[DFT (r2SCAN)] amorphous InGaZnO4 with a low mass density of 5.53 g cm⁻³, In atom (neighbours O at 2.05, 2.13, 2.16, 2.17 and 2.31 Å; nearest metal Ga at 3.10 Å; 2.26 Å from the defect) at an O vacancy (charge +2; the missing O was bonded to 2 In and 2 Ga; nearest metals In at 2.3 Å, Ga at 2.5 Å, In at 2.6 Å, Ga at 3.0 Å and Ga at 3.3 Å) (remark: such values missed their lab check, which had only other elements; a learned potential made the glass): ¹¹⁵In C_Q = 269 MHz, asymmetry parameter η of the electric field gradient tensor = 0.31
[DFT (r2SCAN)] amorphous In-Ga-Zn oxide (In:Ga:Zn = 3:1:2), In atom (bonded to 5 O at 2.03 to 2.40 Å), defect-free, quenched sample 1 (remark: such values missed their lab check, which had only other elements; a learned potential made the glass): ¹¹⁵In C_Q = -357 MHz, asymmetry parameter η of the electric field gradient tensor = 0.37
[HSE06 on r²SCAN geometries] amorphous In-Ga-Zn oxide (In:Ga:Zn = 2:1:1), In atom (with a share of the trapped electrons; neighbours O at 2.10, 2.11, 2.13 and 2.54 Å; nearest metal In at 2.98 Å; 1.7 Å from the defect) at an O vacancy (charge 0; the missing O was bonded to 4 In; nearest metals In at 1.7 Å, In at 1.9 Å, In at 2.4 Å, In at 2.7 Å and In at 3.6 Å) (remark: such values missed their lab check, which had only other elements; a learned potential made the glass): ¹¹⁵In C_Q = -181 MHz, asymmetry parameter η of the electric field gradient tensor = 0.75